DFT results

With RPBE on r²SCAN+rVV10 geometries, we obtain for the short-circuited TiN(111)/wz-Al0.67Sc0.33N(0001)/TiN(111) heterostructure with each electrode terminated by its Ti plane (8 cation planes thick, ordered alloy with zigzag chains of the minority cation, rock-salt TiN strained to the film, abrupt single-domain model, Nb replacing the metal in the electrode's first plane at the top interface, P pointing away from the top interface) (remark: not checked against measurements; the electrode is strained by up to 5.6%) a shift of the top interface's electron barrier from the unmodified interface's of -0.02 eV.
Calculations on a shorted MIM capacitor with a wurtzite Al0.67Sc0.33N(0001) dielectric and Mo(110) electrodes (8 cation planes thick, ordered alloy with zigzag chains of the rarer cation, bcc Mo strained to fit the film, abrupt single-domain model, with Ta in place of the metal of the electrode's first plane at its top interface, polarized away from the top interface) with r²SCAN+rVV10 (remark: not checked against measurements) yield a shift of the top interface's electron barrier from the unmodified interface's of -0.31 eV.